DFT-PBE gives RhPt (P4/mmm, #123) (SL with (m, n) = (3, 3)) an electronic DOS in a window of about ±0.4 eV centered on the Fermi energy of 1.549 states/eV per atom, a Drude plasma energy ħω_p averaged over directions of 7.293 eV, an intraband plasma frequency ω_p (E ∥ ab) of 7.547 eV, a c-axis Drude plasma frequency of 6.757 eV, a mean ρ_0 × λ over crystal directions of 4.343 10⁻¹⁶ Ω m² and a product of resistivity and electron mean free path in the ab plane of 4.055 10⁻¹⁶ Ω m². DFT-PBE gives MnFe2Ni (Pmmm, #47) (remark: doubtful) an electronic DOS in a window of about ±0.4 eV centered on the Fermi energy of 1.061 states/eV per atom. DFT-r2SCAN gives AlInB2Sb4 (P-4m2, #115) (SL with (m, n) = (1, 1)) an electronic DOS in a window of about ±0.4 eV centered on the Fermi energy of 0.082 states/eV per atom. DFT-r2SCAN gives ZrWC (P3m1) an electronic DOS in a window of about ±0.4 eV centered on the Fermi energy of 0.455 states/eV per atom. LAK gives HfTiTa2N4 (P2/m) an electronic DOS in a window of about ±0.4 eV centered on the Fermi energy of 0.388 states/eV per atom. r2SCAN+rVV10 predicts that Co3SiGe (P-6m2, #187) (SL with (m, n) = (1, 1)) has an electronic DOS in a window of about ±0.4 eV centered on the Fermi energy of 0.720 states/eV per atom, a spin polarization around the Fermi energy of -39.75 % and a maximum atom-resolved spin moment of 1.162 Bohr magnetons. DFT-PBEsol predicts that Ga2AlInN2As2 (P3m1, #156) (SL with (m, n) = (3, 3)) (remark: doubtful: differences from other cells or methods may come from unequal k-meshes, smearings or other settings) has an electronic DOS in a window of about ±0.4 eV centered on the Fermi energy of 0.246 states/eV per atom. DFT-PBE predicts that YTaSiGe (Pc, #7) (SL with (m, n) = (2, 2)) has an electronic DOS in a window of about ±0.4 eV centered on the Fermi energy of 0.363 states/eV per atom. DFT (LDA) gives NbMoSe4 (P-6m2, #187) (remark: doubtful) an electronic DOS in a window of about ±0.4 eV centered on the Fermi energy of 0.391 states/eV per atom. DFT-r2SCAN predicts that TiSiGe2 (P-4m2) has an electronic DOS in a window of about ±0.4 eV centered on the Fermi energy of 0.390 states/eV per atom. DFT-PBE gives CoPt2Ni2 (R3m, #160) an electronic DOS in a window of about ±0.4 eV centered on the Fermi energy of 1.244 states/eV per atom, a spin polarization around the Fermi energy of -60.38 % and a maximum atom-resolved spin moment of 1.918 Bohr magnetons. DFT (LDA) gives HfZrCN (P3m1) an electronic DOS in a window of about ±0.4 eV centered on the Fermi energy of 0.323 states/eV per atom.